Simulation summary

When Fe$_{\mathrm{In}}$ in bixbyite indium oxide (charge +2, spin 3/2, on the In site with 6 O at a mean 2.18 Å, about S6 symmetry, nucleus: In with 6 O at 2.13 to 2.23 Å, 6.35 Å from the atom with the most spin, mean of 6 alike) is calculated with r2SCAN on HSE06 geometries (remark: the isotropic part lacks core polarization), the A$_{iso}$(¹¹⁵In) is 0.34 MHz and the anisotropic ¹¹⁵In hyperfine interaction constant b (A∥ = a + 2b) is 0.07 MHz.